DFT results

We ran rev-vdW-DF2 on CH₃N(a) → CH₂N(a) + H(a) on the (110) face of CsCl-prototype RuSi terminated by both Ru and Si and found that its C-H distance in the transition state (breaking bond) is 1.66 Å, its magnitude of the transition state's imaginary frequency (rigid slab) is 714 cm-1, its net Bader charge on the adsorbate in the transition state is -0.97 e and its zero-point correction to the forward barrier is -0.14 eV.
When the reaction Ru(EtCp)(dmpd) → C14H19Ru* + H* (by C-H scission; Ru(EtCp)(dmpd) = (2,4-dimethylpentadienyl)(ethylcyclopentadienyl)ruthenium) at a full inhibitor layer of butanethiol (bound by BuSH → C4H9S* + ½ H2; 5.7 per nm²), less one molecule per cell, on bare Ru(0001) (1.57 nm² cell) is calculated with r2SCAN+rVV10 (remark: not checked against measurements; a higher saddle may lie on the way), the transition-state energy (relative to the separated reactants) is 1.82 eV, the activation barrier (from the adsorbed state) is 2.45 eV and the shift of the transition-state energy by the inhibitor (inhibited less uninhibited surface, each at its best site) is 3.47 eV.
When the reaction Ti(C6H6)2* → Ti(cyclo[CCHCHCHCHCH])(C6H6)* + H* on Si-terminated C49-TiSi2(021) (axes a < c < b) is calculated with harmonic transition-state theory on RPBE//rev-vdW-DF2, the log10 of the backward rate constant in s⁻¹ (300 °C, per site at unit coverages) is -3.5 and the log10 of the reaction probability per collision from the gas (300 °C) is -15.8.
When the surface step CHC* ⟶ CH* + C* on the silicon-terminated (112) facet of tetragonal WSi₂ is calculated with harmonic transition-state theory on RPBE//rev-vdW-DF2 (remark: the surface itself rearranges; a much lower path may exist), the log10 of the backward rate constant in s⁻¹ (300 °C, per site at unit coverages) is -0.4.
When a Si dangling bond (backed by three Si, a centre of the Pb family) near the interface of Si(001) surface covered with SiO₂ (0.9 Å into the Si from interface 1, total charge +1, reaction: Si-H + H on an anion → bare Si + H2) is calculated with DFT (r2SCAN) (remark: one path at one site in one model; the H2 is bound to the site; may include a change elsewhere in the stack; the same calculation in HSE06 missed its lab check), the reverse barrier is 0.40 eV.
We ran CCSD(T)//ωB97X-D3(BJ) on the gas-phase dissociative ionization e⁻ + SeMe(SMe) → SeMe⁺ + SMe + 2 e⁻ (remark: not checked against measurements) and found that its thermochemical threshold energy at 0 K is 11.23 eV.
We ran PBEsol on HSE06 geometries on interstitial N in HfZrO4 in Pc (polar orthorhombic phase, Hf and Zr in alternate (001) planes, charge +2, spin 1/2, about C1 symmetry) and found that its net spin on all the Hf atoms is 0.04 electrons, its net spin on all the N atoms is 0.51 electrons, its net spin on all the O atoms is 0.45 electrons and its net spin on all the Zr atoms is 0.01 electrons.
When wurtzite AlN with In on 16.7% of the cation sites, with the dopants filling adjacent basal planes in turn (stress-free, Al40In8N48 cell, single domain) is calculated with DFT (PBEsol) (remark: not checked against measurements), the piezoelectric constant e33 is 1.35 C/m², the piezoelectric constant e31 is -0.58 C/m², the piezoelectric constant e15 is -0.39 C/m² and the piezoelectric constant e31,f of a clamped film is -0.99 C/m².
When the hydrogen interstitial (Hᵢ) in β-N₄Si₃ (net spin 1 μB at charge 0 and 0 μB at charge -1, in a metastable form at charge -1) is calculated with DD-r2SCAN (remark: one charge is never the lowest (negative U)), the transition level above valence band (0/-1) is 3.49 eV and the transition level below conduction band (0/-1) is 3.46 eV.
We ran rev-vdW-DF2 on O absorbed interstitially just under the Al-terminated Al₃Ta(110) surface (the most weakly bound atom of an adsorbed layer of 10.0 O atoms/nm² (7 per cell), with the others left on the surface, most stable site up to 2.15 Å deep) (remark: metastable, as a structure with another adatom moved lies over 1 eV lower) and found that its largest displacement of a host atom (in the cell, from all its O atoms together) is 1.25 Å and its strain energy of the host lattice (in the cell, from all its O atoms together) is 2.82 eV.
When the protonolysis reaction Ni(CH₂CHCH₂)₂(g) + CH₃OH(g) → Ni(CH₂CHCH₂)(CH₃O)(g) + CH₃CHCH₂(g) is calculated with r2SCAN-D4//ωB97X-D3(BJ) (remark: the same calculation in ωB97M-V missed its lab check on activation energies; the saddle lies below the separated products; part of the path wasn't followed, so the barrier may be higher), the activation enthalpy at 298 K (from separated reactants, singlet path) is 31.0 kJ/mol.
We ran r2SCAN+rVV10 on a w-Al₀.₆₇Sc₀.₃₃N(0001) capacitor (Ta(111) electrodes, shorted, V = 0) (8 cation planes thick, ordered alloy with zigzag chains of the rarer cation, bcc Ta strained to fit the film, single domain, at the interface that the polarization points toward) (remark: not checked against measurements; the electrode is strained by up to 5.3%; an electrode reconstructed; an interface reacted) and found that its distance from the film's outermost cations to the electrode's first plane is 2.01 Å, its buckling of the electrode's first plane is 0.37 Å, its Bader charge of the nearer half of the electrode is 0.49 e/nm², its mean Bader charge of the film's outermost N is -2.19 e and its greatest height of the film's N beyond its outermost cations is 1.83 Å.
We ran HSE06 on r2SCAN+rVV10 geometries on wurtzite GaN with Mg on 4.17% of the cation sites and Nb on 2.08% of the cation sites (stress-free, one quasi-random Ga45Mg2NbN48 cell, uniform polarization reversal through the layered hexagonal structure) (remark: not checked against measurements) and found that its switching barrier is 432.2 meV per formula unit.
When the reaction [C4H9S]* + Ru(EtCp)2 → EtCp* + [C4H9S]Ru(EtCp)* (Ru(EtCp)2 = bis(ethylcyclopentadienyl)ruthenium) at a full inhibitor layer of butanethiol (bound by BuSH + OH* → C4H9S* + H2O; 3.0 per nm²), less one molecule per cell, on hydroxylated monoclinic ZrO2(-111), with 4.5 bridging OH per nm² (1.33 nm² cell) is calculated with optB88-vdW//r2SCAN+rVV10 (remark: not checked against measurements; the separated products may be too high), the reaction energy (from the separated reactants to the separated products) is 2.77 eV.
We ran DFT (r2SCAN) on an O atom (bonded to 2 In, 1 Ga and 1 Zn; 3.66 Å from the defect) at interstitial H (charge -1; as H on metal; nearest metals Zn at 1.6 Å, In at 1.9 Å, Zn at 2.6 Å, Ga at 3.0 Å and In at 3.3 Å) in amorphous InGaZnO4 (remark: such values missed their lab check; a learned potential made the glass; usually not the lowest form at this charge; the sign means little, as η is near 1) and found that its quadrupole coupling C_Q of ¹⁷O is 2.51 MHz and its field-gradient asymmetry η is 0.95.
We ran B2GP-PLYP-D3(BJ)//ωB97X-D3(BJ) on the gas-phase dissociation YCl2(SMe) → YCl(SMe) + Cl (remark: not checked against measurements) and found that its bond dissociation energy at 0 K is 5.30 eV.
When Gd-doped polar orthorhombic Hf₀.₅Zr₀.₅O₂ (Pca2₁) with Gd on 6.25% of cation sites and charge-compensating vacancies on 1.56% of O sites ((001) film at +3% biaxial strain, one quasi-random Hf15Zr15Gd2O63 cell, single domain, axis 1 the long one and 3 along the polarization as counted from fluorite) is calculated with DFT (PBEsol) (remark: not checked against measurements), the elastic constant C11 is 138 GPa, the elastic constant C22 is 312 GPa, the elastic constant C33 is 307 GPa, the elastic constant C23 is 91 GPa, the elastic constant C13 is 43 GPa and the elastic constant C12 is 23 GPa.
When the surface reaction BF₂_ads → BF_ads + F_ads on single-crystal Rh(111) is calculated with r2SCAN+rVV10//rev-vdW-DF2 (remark: the same calculation in rev-vdW-DF2 missed its lab check; the slab's lower magnetic state isn't used), the activation barrier from the adsorbed reactant is 0.88 eV.
When polar orthorhombic (Pca21) HfO2 with Ce on 25% of the cation sites (stress-free, one quasi-random Hf24Ce8O64 cell) is calculated with DFT (PBEsol), the lattice constant a is 5.294 Å, the lattice constant b is 5.134 Å and the lattice constant c is 5.158 Å.
We ran hybrid DFT (HSE06) on a carbon atom occupying an oxygen lattice site paired with a nitrogen atom occupying an oxygen lattice site (C_{O}–N_{O}) in β-Ga₂O₃ in C2/m (charge 0, spin 1/2, on the O site with 3 Ga at a mean 1.87 Å and the O site with 3 Ga at a mean 1.87 Å, about Cs symmetry, nucleus: N with 1 C at 1.43 Å and 3 Ga at 1.97 to 2.06 Å, part of the defect, 1.43 Å from the atom with the most spin) (remark: this charge is never the stable one; the sign means little, as η is near 1) and found that its quadrupole coupling eQVzz/h of ¹⁴N is -1.89 MHz and its field-gradient asymmetry η is 0.90.
We ran DFT (LDA) on P42/nmc-phase ZrO₂ with 12.5% Mo cation substitution compensated by vacancies on 6.25% of the cation sites (stress-free, one quasi-random Zr26Mo4O64 cell) (remark: not checked against measurements; the tetragonal cell is distorted, and is tetragonal only on average) and found that its shortest edge of the pseudocubic cell is 5.045 Å, its middle edge of the pseudocubic cell is 5.052 Å and its longest edge of the pseudocubic cell is 5.120 Å.
When the gas-phase dissociative ionization e⁻ + Hf(NHMe)(OMe)3 → Hf(OMe)3 + NHMe⁺ (rearranged) + 2 e⁻ is calculated with B2GP-PLYP-D3(BJ)//ωB97X-D3(BJ) (remark: not checked against measurements), the thermochemical threshold energy at 0 K is 10.15 eV.
We ran DFT (r2SCAN) on GaN (space group P6_3mc) doped with 6.1×10²⁰ cm⁻³ of Te replacing 1.39% of the N atoms (periodic array of neutral dopants, at the undoped r2SCAN lattice, no spin-orbit coupling) (remark: not checked against measurements) and found that its number of free electrons per dopant is 1.
When the titanium interstitial (Tiᵢ) in InP is calculated with r2SCAN+rVV10 with HSE06 band edges (remark: a lower state may be missing; an unsure finite-size correction; such peaks were too low in GaN), the emission peak if radiative (electron capture at charge +3) is 0.75 eV.